Calculated properties

HSE06 hybrid DFT run on Cs2NaEuF6 (Fm-3m) finished: calculated energy gap = 5.2 eV
HSE06 hybrid DFT run on Co3O6H (#31) finished: calculated energy gap = 0.3 eV
r2SCAN+U run on TiFeO3 (#1) finished: calculated energy gap = 1.1 eV
r2SCAN+U run on CoLiGe2O6 (#1) finished: calculated energy gap = 1.9 eV
HSE06 hybrid DFT run on TiSrLi2O4 (#40) finished: calculated energy gap = 6.1 eV
HSEsol run on CsCdSb (I41md) finished: calculated energy gap = 0.0 eV
r2SCAN meta-GGA run on CdSr2Ge2O7 (#15) finished: calculated energy gap = 2.9 eV
HSE06 hybrid DFT run on Li3SCl (#160) finished: calculated energy gap = 4.7 eV
HSE06 hybrid DFT run on CuCsO (#63) finished: calculated energy gap = 2.2 eV
HSE06 hybrid DFT run on NaRbO (#63) finished: calculated energy gap = 2.5 eV
r2SCAN meta-GGA run on GaMgYb (#62) finished: calculated energy gap = 0.0 eV
HSE06 hybrid DFT run on IrLi3 (#225) finished: calculated energy gap = 0.0 eV
r2SCAN meta-GGA run on LiAlC2O6 (#148) finished: calculated energy gap = 5.5 eV
HSE06 hybrid DFT run on BiGaF6 (R-3) finished: calculated energy gap = 6.7 eV
r2SCAN meta-GGA run on TaLaO4 (#141) finished: calculated energy gap = 5.0 eV
r2SCAN meta-GGA run on BaRh2BiSb (I4mm) finished: calculated energy gap = 0.0 eV